Simulation summary

Task: estimate the r2SCAN+rVV10 result for Y4InTe3 (Cmmm).
Answer: interband ε2 at 3 eV 6.4 and interband ε2 at 5 eV 7.8

Task: estimate the DFT-r2SCAN result for CaPd3Si2 (P6/mmm).
Answer: interband ε2 at 3 eV 6.4 and interband ε2 at 5 eV 5.8

Q: What does DFT-r2SCAN give for HfZn8 (I4/mmm)?
A: The interband ε2 at 0.5 eV is 70, the interband ε2 at 0.75 eV is 38, the interband ε2 at 1 eV is 40, the interband ε2 at 1.25 eV is 50, the interband ε2 at 1.5 eV is 42 and the interband ε2 at 2 eV is 31.

Task: estimate the DFT-r2SCAN result for Ti5P3O (P63/mcm).
Answer: interband ε2 at 0.5 eV 71, interband ε2 at 0.75 eV 53, interband ε2 at 1 eV 49, interband ε2 at 1.25 eV 42, interband ε2 at 1.5 eV 34 and interband ε2 at 2 eV 18